Computed values

Q: What does r2SCAN give for the (111) facet of inverse perovskite InNSc3 (N termination above Sc3In)?
A: The work function is 4.48 eV.

Q: What does r2SCAN give for the (001) facet of IrRh4Y5 (space group P4/mmm, no. 123) (Rh termination above Y, Rh, Y, Rh, Y and Rh)?
A: The work function is 4.07 eV.

Q: What does r2SCAN give for the (111) facet of Cr4InMnS8 (space group F-43m, no. 216) (Cr termination above In)?
A: The work function is 3.90 eV.

Q: What does r2SCAN give for the (110) facet of perovskite-type BLaRh3 (2 Rh termination above LaRhB)?
A: The work function is 3.96 eV.

Task: estimate the r2SCAN result for the (10-1) facet of BiS3Sc6 (space group P2_1/m, no. 11) (S termination above Sc (out of BiSc) and Sc).
Answer: work function 3.21 eV

Task: estimate the r2SCAN result for the (131) facet of CuGe2Nd (space group Cmcm, no. 63) (Cu termination above Ge).
Answer: work function 3.98 eV

Q: What does r2SCAN give for the (100) surface of NiCr2Se4 (space group C2/m) (ending in half a plane of Ni over Se)?
A: The work function is 5.11 eV.

Q: What does r2SCAN give for the (110) facet of SbSiV6 (space group Pm-3, no. 200) (half a plane of V termination above V)?
A: The work function is 3.93 eV.

Task: estimate the r2SCAN result for the (101) facet of Ge4IrLa2Rh3 (space group P-4m2, no. 115) (2 La termination above RhIr).
Answer: work function 2.25 eV

Task: estimate the r2SCAN result for the (100) surface of VPt8 (space group I4/mmm) (ending in Pt over 2 Pt).
Answer: work function 5.31 eV

Q: What does r2SCAN give for the (111) facet of AgGaMgPd (space group F-43m, no. 216) (Ag termination above Ga)?
A: The work function is 3.99 eV.

Task: estimate the r2SCAN result for the (100) facet of Pt5SiSn (space group P4/mmm, no. 123) (Pt3Si termination above Pt2Sn).
Answer: work function 5.35 eV

Q: What does r2SCAN give for the (10-11) facet of Ge3LaTi (space group P6_3/mmc, no. 194) (2 Ge termination above Ti)?
A: The work function is 4.57 eV.

Task: estimate the r2SCAN result for the (100) facet of Co2MgSi (space group P4/mmm, no. 123) (half a plane of Co termination above MgSi).
Answer: work function 4.17 eV

Task: estimate the r2SCAN result for the (001) surface of NdOs2Si2 (space group I4/mmm) (ending in Nd over Si).
Answer: work function 2.31 eV

Q: What does r2SCAN give for the (101) surface of HoNiB4 (space group I4/mmm) (ending in half a plane of B over Ho)?
A: The work function is 3.94 eV.